Calculations on an MFM capacitor at V = 0 (film: Pca21 Hf<sub>0.5</sub>Zr<sub>0.5</sub>O<sub>2</sub> (001), both electrodes: TiN (111) with N termination) (8 cation planes thick, ordered alloy, rock-salt TiN strained to fit the film, abrupt single-domain model, polarization counted from cubic fluorite, with 1/2 O removed for each outermost cation at its top interface, polarized toward the top interface, at the interface that the polarization points away from) with r²SCAN+rVV10 (remark: not checked against measurements; an electrode reconstructed) yield an areal density of Zr(film)–Ti(electrode) contacts of 5.0 per nm², a minimum d(Zr–Ti) across the interface (film Zr, electrode Ti) of 3.28 Å and an average contact length d<sub>avg</sub> from zirconium in the film to titanium in the electrode of 3.64 Å.